Computed values

| crystal | space group | system | theory | remark | result | experiment |
|---|---|---|---|---|---|---|
| Zn2SeS | Pmn21 | - | SCAN | doubtful: it includes the strain energy of another functional's geometry | ΔH_f -0.85 eV per atom | - |
| Ge2TeS3 | C2 | - | DFT (PBE) | doubtful | hole conductivity effective mass (directional harmonic mean) 1.510 m_0 | - |
| AgPtCuAl | P4/mmm | 1 + 1 superlattice | DFT (PBEsol) | - | D(E) averaged from about 0.4 eV below to about 0.4 eV above E_F 0.292 states/eV per atom | - |
| Al2In2SSe3 | P3m1 | - | rVV10 | - | hole conductivity effective mass (directional harmonic mean) 0.301 m_0 | - |
| Al5Nb | P6322 | - | PET-MAD-S 1.6 (machine-learned potential) | - | atomic volume 16.0 Å^3/atom | - |
| In3AlAs2P2 | Cm | 2 + 2 superlattice | revPBE | - | hole conductivity effective mass (directional harmonic mean) 0.084 m_0 | - |
| GaAlIn2N4 | P2221 | superlattice period 2 + 2 | GLLB-SC | - | theoretical VBM–CBM gap 1.77 eV | - |
| Bi2Te3 | - | sheet, parallel-stacked bilayer with Te directly above non-interfacial Te | PBE+D3(BJ) | - | ionization potential (IP) 4.96 eV | - |
| GaInAlSb3 | Pmn21 | superlattice period 2 + 2 | DFT (PBE) | - | ΔH_f -0.13 eV per atom | - |
| Be2YNbSiGe | P3m1 | 1 + 1 superlattice | optB88-vdW | - | D(E) averaged from about 0.4 eV below to about 0.4 eV above E_F 0.253 states/eV per atom | - |
| h-ScN | P63/mmc | - | HSEsol | - | theoretical VBM–CBM gap 1.36 eV | ScN (Fm-3m): band gap 0.9 eV |
| ZrHfGe2 | Pmmm | - | MS2 | doubtful: it includes the strain energy of another functional's geometry | ΔH_f -0.61 eV per atom | - |